First-principles data

* hafnium indium carbide (Hf$_{2}$InC) (No. 166): PET-MAD-S 1.6 (machine-learned potential) cell volume per atom 17.4 A^3/atom
* NdPt2Si2 (I4/mmm): r2SCAN (remark: doubtful: the cell isn't fully relaxed) total magnetic moment per atom 0.69 Bohr magnetons per atom
* Pb$_{2}$CdSnS$_{4}$ (No. 10): MACE-MPA-0 (machine-learned potential) ΔH$_{f}$ -0.48 eV atom⁻¹
* CaAu$_{2}$Sn$_{2}$ (No. 12): r2SCAN electronic DOS in a window of about ±0.4 eV centered on the Fermi energy 0.347 states/eV per atom